ωB97M-V/C-PCM//B3LYP-D4 predicts that the reaction in water in which ClO⁻ oxidizes the Ge-H bond of Ge(SiH₃)₃-H (a molecular model of SiGe) (one-step oxidation pathway at c_etchant = 1 M, model with 3 additional explicit H₂O) (remark: this method missed its lab check) has a relative Gibbs energy of the pre-reactive complex (25 °C, separated reactants as zero) of 37.5 kJ/mol, a Gibbs energy of the transition state relative to the separated reactants (Ge-O forms, H-O forms, Ge-H breaks and O-Cl breaks, 25 °C) of 118.8 kJ/mol and a Gibbs free energy of the product complex relative to the separated reactants at 25 °C of -304.4 kJ/mol. r2SCAN-D4/SMD//B3LYP-D4 gives the Hf-O hydrolysis step in acidic wet etching of HfO₂ (modeled by the Hf(OH)₃-OHf(OH)₃ cluster) with aqueous H₃O⁺ (hydrolytic pathway, 1 M etchant, 6 added explicit waters) (remark: this method missed its lab check; includes the metal's uptake of water; the metal may hold too few waters; forms with a further bridge, which can be much lower, were left out) a relative Gibbs energy of the pre-reactive complex (25 °C, separated reactants as zero) of -147.3 kJ/mol, a free energy change from the separate reactants to the Hf-O bond-breaking transition state at 25 °C of -89.3 kJ/mol and a Gibbs free energy of the product complex relative to the separated reactants at 25 °C of -117.9 kJ/mol. r2SCAN-D4/SMD//B3LYP-D4 gives the aqueous cleavage of the Si-O bond of Si(OH)3-OC(O)CH3 (a cluster model of deposited SiO2) by HF with H3O⁺ (extra explicit H2O: 3, etchant: 1 mol/L, preassociated, mechanism: associative) (remark: this method missed its lab check) a relative Gibbs energy of the pre-reactive complex (25 °C, separated reactants as zero) of 19.8 kJ/mol, an activation free energy ΔG‡ from the isolated reactants to TS1 at 25 °C (H transfer with formation of the Si-F bond) of 44.0 kJ/mol, a ΔG(INT) vs. separated reactants (adduct, 25 °C) of 6.5 kJ/mol and a Gibbs free energy of the product complex relative to the separated reactants at 25 °C of -16.8 kJ/mol. ωB97M-V/SMD//B3LYP-D4 predicts that the aqueous cleavage of the Si-Si bond of SiH2(NH2)-SiH3 (a cluster model of silicon-rich nitride) by HF (3 further explicit waters, etchant at 1 mol/L, associative path) (remark: this method missed its lab check) has a relative Gibbs energy of the pre-reactive complex (25 °C, separated reactants as zero) of 10.2 kJ/mol, a relative Gibbs energy of TS1 (Si-F formation, 25 °C, separated reactants taken as zero) of 15.6 kJ/mol, a relative Gibbs energy of intermediate 1 (adduct, 25 °C, separated reactants = 0) of -42.8 kJ/mol, a Gibbs free energy change from the separated reactants to the second intermediate, an adduct, at 25 °C of 6.5 kJ/mol, a relative free energy of TS3 with respect to the isolated reactants (Si-Si bond scission, at 25 °C) of 41.9 kJ/mol and a ΔG(INT3) vs. separated reactants (bond broken, new group on the center, 25 °C) of 26.7 kJ/mol.